{"compound": "a-SiO₂ with 4.1 Si-CH₃ groups/nm²", "system": "etch step (*O)2Si(CH3)2 + HF(g) + NH3(g) → (*O)2SiF(CH3) + CH4(g) + NH3(g) (HF replacing CH3, with NH3 as the proton's relay), Si site, starting coordination 2 O (1.64, 1.65 Å) + 2 C (1.84, 1.85 Å), rupture of the 1.84 Å bond, lateral cell area 1.45 nm²", "method": "rev-vdW-DF2//r2SCAN+rVV10", "remark": "not checked against measurements; may include the release of crowding strain; one patch of a glass that a learned potential made; one site of one small amorphous model", "reaction energy (from the separated reactants to the separated products) [eV]": -1.91, "reaction energy (from the separated reactants to the adsorbed products, before desorption) [eV]": -2.30}
{"compound": "reaction Mo(CH3NCH2)(N(CH3)2)* → Mo(N(CH3)2)* + CH3NCH2* on Mo(111)", "method": "optB88-vdW//rev-vdW-DF2", "remark": "this method puts whole depositions too far uphill", "reaction energy (each species adsorbed separately) [eV]": -0.08}
{"compound": "decomposition of surface-bound CCO to surface-bound C2 and oxygen adatom on Ru(10-15)", "method": "r2SCAN+rVV10//rev-vdW-DF2", "remark": "not checked against measurements", "reaction energy (each species adsorbed separately) [eV]": -1.05}
{"compound": "bare (110) face of tungsten", "system": "reaction MoCl5 → MoCl4* + Cl* at a full inhibitor layer of 2,2,6,6-tetramethyl-3,5-heptanedione (enol) (bound by Hthd → C11H19O2* + ½ H2; 1.3 per nm²), less one molecule per cell,, 1.48 nm² supercell", "method": "optB88-vdW//r2SCAN+rVV10", "remark": "not checked against measurements; other bonds change too", "reaction energy (from the separated reactants to the adsorbed products) [eV]": -6.98}
{"compound": "surface decomposition of CH₃CHCH* to CH₂CHCH* + H* on the Al termination of RuAl(100)", "method": "RPBE//rev-vdW-DF2", "remark": "not checked against measurements", "reaction energy (each species adsorbed separately) [eV]": 0.32}
{"compound": "reaction CuI* → Cu* + I* on Al-terminated θ-CuAl2(001) precovered with 10.9 Al per nm²", "system": "surface cell area 1.46 nm²", "method": "optB88-vdW//rev-vdW-DF2", "remark": "this method puts whole depositions too far uphill; an adsorbed state may be short-lived; it may split as it lands", "reaction energy (each species adsorbed separately) [eV]": -0.27}
{"compound": "the reaction NH2NH* → NHNH* + H* on Hf/N-terminated HfN(100)", "method": "RPBE//rev-vdW-DF2", "remark": "not checked against measurements; the program warned about an electronic state", "reaction energy (each species adsorbed separately) [eV]": -0.38}
{"compound": "hydroxylated monoclinic ZrO2(-111), with 4.5 bridging OH per nm²", "system": "reaction O-H* + Hf(NO3)4 → O-Hf(NO3)3* + HNO3, 1.33 nm² cell", "method": "r2SCAN+rVV10", "remark": "not checked against measurements", "reaction energy (from the separated reactants to the adsorbed products) [eV]": -2.08, "reaction energy (from the separated reactants to the separated products) [eV]": -1.03, "reaction energy (from the separated reactants to the separated products, with the surface annealed) [eV]": -1.53, "desorption energy of the gaseous product [eV]": 1.05}
{"compound": "decomposition of surface-bound CF₂O to surface-bound CFO and fluorine adatom on Ir(111)", "method": "RPBE//rev-vdW-DF2", "remark": "not checked against measurements", "reaction energy (each species adsorbed separately) [eV]": -0.70}
{"compound": "SiCl_ad → Cl_ad + Si_ad on the Si termination of C54-TiSi₂(111)", "method": "rev-vdW-DF2", "remark": "not checked against measurements; the surface itself rearranges", "reaction energy (each species adsorbed separately) [eV]": 0.04}
{"compound": "Si(100)-(2×1) surface with every surface dimer terminated by one H per atom", "system": "etch step (*Si)2(*SiH)SiF + HF(g) + HF(g) → (*Si)2SiF2 + *SiH2 + HF(g) (HF breaking the Si-Si dimer bond, with a second HF as the proton's relay), 1.18 nm² surface cell", "method": "ωB97M-V//r2SCAN+rVV10 with a CCSD(T) cluster correction", "remark": "not checked against measurements; other bonds change too; the product probably lies well above its usual form", "reaction energy (from the separated reactants to the separated products) [eV]": 0.50}
{"compound": "SiHOCH(CH₂N(CH₃)₂)(CH₃)_ad → SiOCH(CH₂N(CH₃)₂)(CH₃)_ad + H_ad on NiSi₂(111) (Si termination)", "method": "r2SCAN+rVV10//rev-vdW-DF2", "remark": "not checked against measurements", "reaction energy (each species adsorbed separately) [eV]": -0.09}
{"compound": "reaction CHCC* → CH* + C2* on Mo/Si-terminated tetragonal MoSi2(110)", "method": "r2SCAN+rVV10//rev-vdW-DF2", "remark": "not checked against measurements", "reaction energy (each species adsorbed separately) [eV]": -1.11}
{"compound": "decomposition of Co(CO)₃(NO)* to Co(CO)₂(NO)* + CO* on Si-terminated CoSi₂(111) with an overlayer of 16.1 Si atoms nm⁻²", "system": "surface cell area 1.12 nm²", "method": "rev-vdW-DF2", "remark": "this method puts whole depositions too far uphill", "reaction energy (each species adsorbed separately) [eV]": 0.62}
{"compound": "TiNF₃(ads) → TiNF₂(ads) + F(ads) on TiN(100) with mixed N/Ti termination", "method": "r2SCAN+rVV10//rev-vdW-DF2", "remark": "this method puts whole depositions too far uphill", "reaction energy (each species adsorbed separately) [eV]": 0.73}
{"compound": "bare (0001) face of cobalt", "system": "reaction [C6H5N]H* + Hf(NMe2)4 → [C6H5N]Hf(NMe2)3* + HNMe2 (Hf(NMe2)4 = tetrakis(dimethylamido)hafnium) at a full inhibitor layer of aniline (bound by aniline → C6H6N* + ½ H2; 2.0 per nm²), 1.47 nm² supercell", "method": "optB88-vdW//r2SCAN+rVV10", "remark": "not checked against measurements", "reaction energy (from the separated reactants to the adsorbed products) [eV]": -1.04}
{"compound": "amorphous HfO2 with 6.7 OH per nm²", "system": "reaction O-H* + Ru(EtCp)2 → O-Ru(EtCp)* + EtCpH (Ru(EtCp)2 = bis(ethylcyclopentadienyl)ruthenium) at a full inhibitor layer of 3-hexyne (bound by hexyne + H* → C6H11*; 2.5 per nm²), less one molecule per cell,, 1.19 nm² cell", "method": "rev-vdW-DF2//r2SCAN+rVV10", "remark": "not checked against measurements; one patch of a glass that a learned potential made", "reaction energy (from the separated reactants to the adsorbed products) [eV]": 1.49, "reaction energy (from the separated reactants to the separated products) [eV]": 1.94}
{"compound": "vitreous Al₂O₃", "system": "reaction Al-O + HCl → Al-Cl + H-O of one molecule with one Al-O bond, at a typical 1.79 Å bond making Al–O–Al angles of 125° and 134°, target Al bonded to 4 O, leaving O to 3 Al", "method": "r2SCAN+rVV10", "remark": "this method missed its lab check on reaction energies; a learned potential made the glass; other bonds change too; the search is unsure in glasses with a metal; the molecule falls apart with no barrier", "reaction energy (from the free gas and the empty glass, negative if favourable) [eV]": 2.14}
{"compound": "the reaction Al(iPr-amd)(CH3)2* → Al(iPr-amd)(CH3)* + CH3* on Cu(111)", "system": "iPr-amd: N,N'-diisopropylacetamidinate", "method": "optB88-vdW//rev-vdW-DF2", "remark": "this method puts whole depositions too far uphill", "reaction energy (each species adsorbed separately) [eV]": 0.07}
{"compound": "TaN(10-11) surface reaction CH₂NH₂* → CH₂NH* + H* (ε phase, N-terminated slab)", "method": "optB88-vdW//rev-vdW-DF2", "remark": "not checked against measurements", "reaction energy (each species adsorbed separately) [eV]": -1.29}
{"compound": "reaction cyclo[C(CH2CH3)(SiH)CHCHCHCH]* → cyclo[C(CH2CH3)(Si)CHCHCHCH]* + H* on Ni/Si-terminated NiSi(010) (axes b < a < c)", "method": "rev-vdW-DF2", "remark": "not checked against measurements", "reaction energy (each species adsorbed separately) [eV]": -0.03}
{"compound": "hydrogen-free silicon oxycarbide glass with 9 atomic percent carbon (simulated as Si₄₂C₁₀O₆₄)", "system": "reaction Si-C + H2O → Si-OH + H-C of one molecule with one Si-C bond, lowest identified by screening such bonds", "method": "r2SCAN+rVV10", "remark": "this method missed its lab check on reaction energies; the glass is a bond-switching model", "reaction energy (from the free gas and the empty glass, negative if favourable) [eV]": -2.11}